Calculated properties

Task: estimate the a hydrogen-like model (on r²SCAN+rVV10's band mass) result for interstitial N in Bi3SbTe6 (P21/m) (remark: a hydrogen-like estimate).
Answer: acceptor ionization energy 0.00 eV and depth of the defect's deepest level from the nearer band edge 0.00 eV

Q: What does r²SCAN, against HSE06's band edges give for a lutetium-on-titanium substitution (Lu(Ti)) in n = 3 Ruddlesden–Popper Sr4Ti3O10?
A: The acceptor ionization energy is 0.70 eV and the depth of the defect's deepest level from the nearer band edge is 0.70 eV.

Q: What does a hydrogen-like model (on r²SCAN's band mass) give for a carbon-on-arsenic substitution (C(As)) in wurtzite indium monoarsenide (P63mc) (remark: a hydrogen-like estimate)?
A: The acceptor ionization energy is 0.04 eV and the depth of the defect's deepest level from the nearer band edge is 0.04 eV.

Q: What does r²SCAN, against HSE06's band edges give for interstitial P in Zn2TiO4 (Imma)?
A: The acceptor ionization energy is 2.95 eV.